polar orthorhombic (Pca21) ZrO2 with Ti on 12.5% of the cation sites, (111) film at 0% biaxial strain, one quasi-random Zr28Ti4O64 cell, uniform polarization reversal with oxygen crossing the cation planes, through Pbcm
functional: DFT-PBEsol
remark: not checked against measurements
polarization switching barrier: 107.1 meV per formula unit
E_reversed − E_initial (dopants fixed in place): 0.0 meV per formula unit
c-axis spontaneous polarization, half the polarization change on switching: 69.6 μC/cm²

Ge- and Ce-codoped o-Hf0.5Zr0.5O2 (Pca2₁), Ge at 6.25% and Ce at 6.25% of the cation sublattice, fully relaxed, one Hf14Zr14Ge2Ce2O64 SQS, uniform switching through the tetragonal P4_2/nmc structure
functional: DFT (LDA)
remark: not checked against measurements; probably an upper bound
polarization switching barrier: 13.5 meV per formula unit